Computed values

Compound	Symmetry	Method	Electron effective mass [electron masses]	measured
monoclinic Bi<sub>2</sub>Au<sub>2</sub>CuK<sub>3</sub>	C2/m	r²SCAN+rVV10	0.22	-
orthorhombic CuNaO	Cmme	r²SCAN	0.74	-
InTe	P63/mmc	r²SCAN	0.18	InTe (tetragonal, I4/mcm): electron mass 0.09 m_e
hexagonal Al<sub>2</sub>CaP<sub>2</sub>	P6<sub>3</sub>/mmc	r²SCAN+rVV10	0.37	-
monoclinic NbRbOI<sub>4</sub>	C2	r²SCAN	1.77	-
tetragonal FeCuS<sub>2</sub>	P-4m2	r²SCAN+rVV10	1.54	-
orthorhombic In<sub>2</sub>BaTe<sub>4</sub>	Cccm	r²SCAN+rVV10	0.29	-
rhombohedral Mn<sub>4</sub>Se<sub>3</sub>S	R-3m	r²SCAN+rVV10	1.47	-
monoclinic Sr<sub>2</sub>Sb<sub>2</sub>O<sub>2</sub>Se<sub>3</sub>	C2/m	r²SCAN	0.33	-
monoclinic In<sub>3</sub>I<sub>2</sub>Cl	C2/m	r²SCAN+rVV10	0.27	-
monoclinic SnTiZr<sub>2</sub>O<sub>8</sub>	P2	r²SCAN	2.51	-
hexagonal In<sub>2</sub>CaN<sub>2</sub>	P6<sub>3</sub>/mmc	r²SCAN, without spin-orbit coupling	0.14	-
trigonal AsTeI	P3m1	r²SCAN+D4	0.58	-
Hg2SeBr2	I-4m2	r²SCAN+D4	0.16	-
orthorhombic Cu<sub>2</sub>SrGeSe<sub>4</sub>	Ama2	r²SCAN	0.57	-
rhombohedral MgPbO<sub>3</sub>	R-3	r²SCAN	0.27	-